DFT results

hybrid DFT (HSE06) run on θ-aluminum(III) oxide, vacancy–Mg defect pair (Va_{O}–Mg_{Al}), charge 0, spin 1/2, on the O site with 3 Al at a mean 1.83 Å and the Al site with 6 O at a mean 1.93 Å, about C1 symmetry, nucleus: O with 3 Al at 1.74 to 1.89 Å, 1.74 Å from the atom with the most spin, the higher in isotropic coupling's size of 2 such (remark: this charge is never the stable one) finished: isotropic hyperfine interaction with the oxygen-17 nucleus = -32.6 MHz, axial component of the ¹⁷O hyperfine tensor, (A∥ − A_iso)/2 = -6.53 MHz, ¹⁷O NQCC = 4.03 MHz, electric field gradient asymmetry parameter = 0.33, net unpaired spin inside the atomic Voronoi polyhedron = 0.041 electrons, integrated s spin density inside the atomic PAW sphere = 0.004 electrons
DD-PBE0 on HSE06 geometries run on m-hafnium(IV) oxide, Cu–Si defect pair (Cu_{i}–Si_{Hf}), charge 0, spin 1/2, about C1 symmetry, nucleus: O with 1 Cu at 2.08 Å and 3 Hf at 2.11 to 2.17 Å, 2.08 Å from the atom with the most spin finished: isotropic hyperfine interaction with the oxygen-17 nucleus = -51.5 MHz, axial component of the ¹⁷O hyperfine tensor, (A∥ − A_iso)/2 = -7.60 MHz, net unpaired spin inside the atomic Voronoi polyhedron = 0.053 electrons
hybrid DFT (HSE06) run on monoclinic zirconium(IV) oxide, O–Cl defect pair (O_{i}–Cl_{O}), charge -2, spin 1/2, on the O site with 3 Zr at a mean 2.09 Å, about C1 symmetry, nucleus: O with 4 Zr at 2.13 to 2.23 Å, 2.16 Å from the atom with the most spin finished: isotropic hyperfine interaction with the oxygen-17 nucleus = 1.26 MHz, axial component of the ¹⁷O hyperfine tensor, (A∥ − A_iso)/2 = -3.00 MHz, ¹⁷O NQCC = -0.93 MHz, electric field gradient asymmetry parameter = 0.69, net unpaired spin inside the atomic Voronoi polyhedron = 0.038 electrons, atomic p spin population ρp (PAW sphere) = 0.002 electrons
PBEsol on HSE06 geometries run on ordered Hf0.5Zr0.5O2 (Pc), Y–Y defect pair (Y_{Zr}–Y_{Hf}), polar orthorhombic phase, Hf and Zr in alternate (001) planes, charge -1, spin 1/2, about C1 symmetry, nucleus: O with 2 Hf at 2.05 to 2.28 Å and 1 Zr at 2.18 Å, 2.36 Å from the atom with the most spin (remark: this charge is never the stable one) finished: isotropic hyperfine interaction with the oxygen-17 nucleus = -22.7 MHz, axial component of the ¹⁷O hyperfine tensor, (A∥ − A_iso)/2 = -42.2 MHz, ¹⁷O NQCC = -3.95 MHz, net unpaired spin inside the atomic Voronoi polyhedron = 0.272 electrons